First-principles data

Within RPBE, an ordered alloy with Be substituting for 1 of 16 Ge atoms in Ge (No. 227) (Ge15Be (R3m), uncharged cell, stretched in the [111] direction with all other strains free to relax) (remark: not checked against measurements; earlier instabilities weren't tested) is found to have a theoretical tensile strength, taken at the first true-stress peak of 12.1 GPa, a critical engineering strain εc at peak tensile stress of 20 % and a change in ideal tensile strength relative to the pure host of 10.7 %.
pristine fcc Cu (normal tension on (551) at 0 K, lateral lattice clamped, no shear, smallest repeating cell (slip-free)) was studied in RPBE (remark: not checked against measurements), where its theoretical strength σth (maximum normal stress in tension) equals 16.6 GPa.
HfB2 (No. 191) (AlB2 prototype, [2-1-10] tensile loading, all other stresses zero) was studied in RPBE (remark: the same calculation in r2SCAN missed its lab check; in r2SCAN an instability sets in before the peak), where its theoretical tensile strength, taken at the first true-stress peak equals 57.5 GPa.
Within r2SCAN, an ordered alloy with Zn on 1 of 16 Ru sites in Ru (P63/mmc) (neutral Ru15Zn cell of symmetry P-6m2, in tension along [0001], other stresses relaxed) (remark: not checked against measurements; run without spin, though a magnetic state lies lower at the highest stress; earlier instabilities weren't tested; the pure host has one before its peak) is found to have a theoretical tensile strength, taken at the first true-stress peak of 31.4 GPa, a critical engineering strain εc at peak tensile stress of 12.5 % and a change in ideal tensile strength relative to the pure host of -30.9 %.
SrF2 (Fm-3m) (fluorite-type structure, in tension along [100], other stresses relaxed) was studied in PBEsol (remark: the same calculation in r2SCAN missed its lab check; in r2SCAN an instability sets in before the peak), where its theoretical tensile strength, taken at the first true-stress peak equals 34.1 GPa.
Within RPBE, an ordered alloy with Nb substituting for 1 of 16 Mo atoms in Mo (No. 229) (uncharged Mo15Nb ordered cell, symmetry Pm-3m, pulled along [100] under uniaxial stress) (remark: not checked against measurements; earlier instabilities weren't tested) is found to have a theoretical tensile strength, taken at the first true-stress peak of 27.1 GPa and a critical engineering strain εc at peak tensile stress of 12.5 %.
Within HSE06 on r2SCAN geometries, GeTe (No. 160) (polar rhombohedral structure, uniaxial tension along [10-11], other stresses relaxed) (remark: the same calculation in r2SCAN missed its lab check; a rough estimate, from a coarse k-mesh; the functionals may not fail in the same way) is found to have an ideal tensile strength estimated at the r2SCAN peak strain of 1.92 GPa.